Simulation summary

amorphous Al2O3 with 7.2 OH per nm², reaction O-H* + AlMe3 → O-AlMe2* + CH4 (AlMe3 = trimethylaluminium) at a full inhibitor layer of acetic acid (bound by AcOH + OH* → C2H3O2* + H2O; 5.4 per nm²), less one molecule per cell,, 1.11 nm² cell | HSE06-D3(BJ)//r2SCAN+rVV10 (remark: not checked against measurements; an unconfirmed saddle; one patch of a glass that a learned potential made; the reference layer relaxed to a lower form; the slab has a lower form) | transition-state energy (relative to the separated reactants) -0.39 eV | activation barrier (from the adsorbed state) 1.08 eV | shift of the transition-state energy by the inhibitor (inhibited less uninhibited surface, each at its best site) 1.06 eV
bare W(110), reaction [C4H12NSi]* + Mo(NMe2)4 → NMe2* + [C4H12NSi]Mo(NMe2)3* (Mo(NMe2)4 = tetrakis(dimethylamido)molybdenum) at a full inhibitor layer of bis(dimethylamino)dimethylsilane (bound by SiMe2(NMe2)2 → SiC4H12N* + C2H6N*; 1.3 per nm²), 1.48 nm² cell | r2SCAN+rVV10 (remark: not checked against measurements; from a constrained structure, not a true saddle) | transition-state energy (relative to the separated reactants) 3.10 eV | activation barrier (from the adsorbed state) 3.77 eV
OH-terminated amorphous SiO2 (4.1 OH nm⁻²), reaction O-H* + Ru(dmbd)(CO)3 → O-Ru(CO)3(dmbd·H)* (Ru(dmbd)(CO)3 = tricarbonyl(2,3-dimethylbutadiene)ruthenium) at a full inhibitor layer of butylphosphonic acid (bound by BuPO3H2 + OH* → PC4H10O3* + H2O; 3.4 per nm²), 1.45 nm² periodic slab model | ωB97M-V//r2SCAN+rVV10 (remark: not checked against measurements; from a constrained structure, not a true saddle; one patch of a glass that a learned potential made; the slab has a lower form) | transition-state energy (relative to the separated reactants) 4.38 eV | activation barrier (from the adsorbed state) 5.21 eV
non-crystalline Si3N4 with 4.3 surface NH2 and 4.3 surface NH per square nanometer, reaction N-[C2H6ClSi]* + HfCl4 → N-HfCl3* + [C2H6ClSi]Cl at a full inhibitor layer of dichlorodimethylsilane (bound by SiMe2Cl2 + H* → SiC2H6Cl* + HCl; 2.6 per nm²), less one molecule per cell,, 1.16 nm² periodic slab model | r2SCAN+rVV10 (remark: not checked against measurements; an unconfirmed saddle; its edge-sharing tetrahedra may be unusually reactive; one patch of a glass that a learned potential made; the slab has a lower form) | transition-state energy (relative to the separated reactants) 1.80 eV | activation barrier (from the adsorbed state) 3.48 eV